Simulation summary

- SnP$_2$S$_6$ in R3: HSE06+D3 net magnetization 0.00 Bohr magnetons per atom
- MoP$_6$ in Cmmm: r2SCAN net magnetization 0.00 Bohr magnetons per atom
- Ba3TaS5 in P63/mcm: r²SCAN+rVV10 (remark: the magnetic order is undecided) net magnetization 0.00 Bohr magnetons per atom
- Eu$_3$Ge$_5$ in P$\bar{6}$2m: r²SCAN+rVV10 net magnetization 0.00 Bohr magnetons per atom
- Ba$_2$SnOS$_3$ in Ama2: r²SCAN+rVV10 net magnetization 0.00 Bohr magnetons per atom
- Mg$_2$P$_2$Se$_6$ in R$\bar{3}$: HSE06+D3 net magnetization 0.00 Bohr magnetons per atom
- Sr$_2$PtO$_2$ in I4/mmm: HSE06 net magnetization 0.00 Bohr magnetons per atom
- CN$_2$S$_2$Cl$_2$ in Fmm2: r²SCAN+D4 net magnetization 0.00 Bohr magnetons per atom